Calculated properties

HISS gives the point defect H$_\text{i}$ in θ-alumina (total magnetic moment 0 μB for q = +1 and 1 μB for q = 0) (remark: one charge is never the lowest (negative U); such values missed their lab check) a relaxation energy (charge +1, from the geometry of charge 0) of 4.64 eV, a Huang Rhys factor (charge +1, from the geometry of charge 0) of 33, an effective phonon energy (charge +1, along the +1/0 configuration coordinate) of 147 meV, an effective phonon energy (charge 0, along the +1/0 configuration coordinate) of 77 meV and an emission width at 0 K (hole capture at charge 0) of 1.25 eV.
DD-r²SCAN gives v$_\text{N}$-v$_\text{Al}$ in AlN (aluminum nitride) (N↑ − N↓ equivalent to 1 μB at q = +3 and 0 μB at q = +2, higher-lying local minimum at q = +2) (remark: the spin is unsure; may be a broken-symmetry spin state; such values missed their lab check) a relaxation energy (charge +3, from the geometry of charge +2) of 0.85 eV, a Huang Rhys factor (charge +3, from the geometry of charge +2) of 14, an effective phonon energy (charge +3, along the +3/+2 configuration coordinate) of 54 meV, a relaxation energy (charge +2, from the geometry of charge +3) of 0.70 eV, a Huang Rhys factor (charge +2, from the geometry of charge +3) of 11 and an effective phonon energy (charge +2, along the +3/+2 configuration coordinate) of 54 meV.
DD-r²SCAN gives N on O's site next to a vacancy of O in bixbyite In2O3 in Ia-3 (net spin 0 μB at charge +3 and 1 μB at charge +2, in a metastable form at charge +2) (remark: one charge is never the lowest (negative U); the pair isn't bound at some charges; such values missed their lab check) a relaxation energy (charge +3, from the geometry of charge +2) of 0.68 eV, a Huang Rhys factor (charge +3, from the geometry of charge +2) of 23, an effective phonon energy (charge +3, along the +3/+2 configuration coordinate) of 23 meV and an effective phonon energy (charge +2, along the +3/+2 configuration coordinate) of 18 meV.
HSE predicts that v$_\text{Zn}$-N$_\text{O}$ in ZnO (zinc oxide) (total magnetic moment 1 μB for q = +2 and 2 μB for q = +1) (remark: one charge is never the lowest (negative U); the same atoms are lower as another defect; it has rearranged away from the named sites; from an extrapolated curve; such values missed their lab check) has a relaxation energy (charge +2, from the geometry of charge +1) of 2.11 eV and a relaxation energy (charge +1, from the geometry of charge +2) of 3.05 eV.
HSE predicts that the point defect v$_\text{O}$ in bixbyite scandium oxide (total magnetic moment 0 μB for q = +2 and 1 μB for q = +1) (remark: such values missed their lab check) has a relaxation energy (charge +2, from the geometry of charge +1) of 1.14 eV, a Huang Rhys factor (charge +2, from the geometry of charge +1) of 24, an effective phonon energy (charge +2, along the +2/+1 configuration coordinate) of 41 meV, a relaxation energy (charge +1, from the geometry of charge +2) of 1.14 eV, a Huang Rhys factor (charge +1, from the geometry of charge +2) of 23 and an effective phonon energy (charge +1, along the +2/+1 configuration coordinate) of 43 meV.
r²SCAN predicts that a vacancy of O next to a vacancy of Zr in HfZrO4 in Pc (on the O site with 2 Hf + 1 Zr neighbours at a mean 2.11 Å, net spin 0 μB at charge +2 and 1 μB at charge +1, in a metastable form at charge +2) (remark: a lower electronic state was found; one charge would lose its carrier to a band; such values missed their lab check) has a relaxation energy (charge +1, from the geometry of charge +2) of 1.83 eV.
HISS gives v$_\text{Ge}$-In$_\text{Ge}$ in Ge (germanium) (total magnetic moment 1 μB for q = -2 and 0 μB for q = -3) (remark: it has rearranged away from the named sites; such values missed their lab check) a relaxation energy (charge -2, from the geometry of charge -3) of 0.03 eV, a Huang Rhys factor (charge -2, from the geometry of charge -3) of 1.6, an effective phonon energy (charge -2, along the -2/-3 configuration coordinate) of 18 meV, a relaxation energy (charge -3, from the geometry of charge -2) of 0.03 eV, a Huang Rhys factor (charge -3, from the geometry of charge -2) of 1.6 and an effective phonon energy (charge -3, along the -2/-3 configuration coordinate) of 19 meV.
HISS gives the point defect P$_\text{O}$ in monoclinic gallium oxide (3-fold Ga-coordinated O site, mean distance 1.91 Å, total magnetic moment 0 μB for q = +1 and 1 μB for q = 0, metastable configuration for q = +1) (remark: a lower electronic state was found; one charge is never the lowest (negative U); from an extrapolated curve; such values missed their lab check) a relaxation energy (charge 0, from the geometry of charge +1) of 2.75 eV.
DD-r²SCAN predicts that the point defect Ni$_\text{La}$ in hexagonal lanthanum oxide (total magnetic moment 4 μB for q = +1 and 3 μB for q = 0) (remark: the same atoms are lower as another defect; such values missed their lab check) has a relaxation energy (charge +1, from the geometry of charge 0) of 1.06 eV, a Huang Rhys factor (charge +1, from the geometry of charge 0) of 38, an effective phonon energy (charge +1, along the +1/0 configuration coordinate) of 23 meV, a relaxation energy (charge 0, from the geometry of charge +1) of 1.20 eV, a Huang Rhys factor (charge 0, from the geometry of charge +1) of 40 and an effective phonon energy (charge 0, along the +1/0 configuration coordinate) of 25 meV.
HISS predicts that B on Si's site next to Ga on Si's site in diamond cubic Si in Fd-3m (net spin 0 μB at charge 0 and 1 μB at charge -1) (remark: the spin is unsure; such values missed their lab check) has a relaxation energy (charge 0, from the geometry of charge -1) of 0.37 eV, a Huang Rhys factor (charge 0, from the geometry of charge -1) of 24, an effective phonon energy (charge 0, along the 0/-1 configuration coordinate) of 16 meV, a relaxation energy (charge -1, from the geometry of charge 0) of 0.44 eV, a Huang Rhys factor (charge -1, from the geometry of charge 0) of 24 and an effective phonon energy (charge -1, along the 0/-1 configuration coordinate) of 18 meV.
HSE predicts that Mg$_\text{Si}$-Mg$_\text{Si}$ in 4H-silicon carbide (both defects at cubic (k) sites of the Si sublattice, net magnetic moment 2 μB when the charge is -2 and 1 μB when it is -3) (remark: the spin is unsure; the pair isn't bound at some charges; such values missed their lab check) has a relaxation energy (charge -2, from the geometry of charge -3) of 0.24 eV, a Huang Rhys factor (charge -2, from the geometry of charge -3) of 3.4, an effective phonon energy (charge -2, along the -2/-3 configuration coordinate) of 57 meV, a relaxation energy (charge -3, from the geometry of charge -2) of 0.37 eV, a Huang Rhys factor (charge -3, from the geometry of charge -2) of 4.9 and an effective phonon energy (charge -3, along the -2/-3 configuration coordinate) of 67 meV.
HISS gives the point defect P$_\text{Se}$ in ZnSe (zinc selenide) (total magnetic moment 0 μB for q = +1 and 1 μB for q = 0) (remark: such values missed their lab check) a relaxation energy (charge 0, from the geometry of charge +1) of 2.69 eV.
HISS predicts that the point defect Sn$_\text{P}$ in GaP (gallium phosphide) (total magnetic moment 2 μB for q = +1 and 1 μB for q = 0) (remark: the spin is unsure; such values missed their lab check) has a relaxation energy (charge +1, from the geometry of charge 0) of 0.23 eV, a Huang Rhys factor (charge +1, from the geometry of charge 0) of 11, an effective phonon energy (charge +1, along the +1/0 configuration coordinate) of 19 meV, a relaxation energy (charge 0, from the geometry of charge +1) of 0.29 eV, a Huang Rhys factor (charge 0, from the geometry of charge +1) of 12 and an effective phonon energy (charge 0, along the +1/0 configuration coordinate) of 24 meV.
DD-r²SCAN gives C$_\text{Si}$-Al$_\text{Si}$ in beta-silicon nitride (total magnetic moment 0 μB for q = -1 and 1 μB for q = -2) (remark: the pair isn't bound at some charges; from an extrapolated curve; such values missed their lab check) a relaxation energy (charge -2, from the geometry of charge -1) of 2.54 eV and a Huang Rhys factor (charge -2, from the geometry of charge -1) of 58.
r²SCAN gives the point defect N$_\text{i}$ in monoclinic zirconia (N↑ − N↓ equivalent to 0 μB at q = +5 and 1 μB at q = +4, higher-lying local minimum at q = +5) (remark: one charge is never the lowest (negative U); an unsure charge correction; one charge would lose its carrier to a band; from an extrapolated curve; such values missed their lab check) a relaxation energy (charge +5, from the geometry of charge +4) of 1.40 eV and a Huang Rhys factor (charge +5, from the geometry of charge +4) of 28.
HISS gives Al on Sn's site in rutile SnO2 in P42/mnm (net spin 1 μB at charge 0 and 0 μB at charge -1) (remark: such values missed their lab check) a relaxation energy (charge 0, from the geometry of charge -1) of 1.38 eV, a Huang Rhys factor (charge 0, from the geometry of charge -1) of 38, an effective phonon energy (charge 0, along the 0/-1 configuration coordinate) of 32 meV, a relaxation energy (charge -1, from the geometry of charge 0) of 1.47 eV, a Huang Rhys factor (charge -1, from the geometry of charge 0) of 38 and an effective phonon energy (charge -1, along the 0/-1 configuration coordinate) of 35 meV.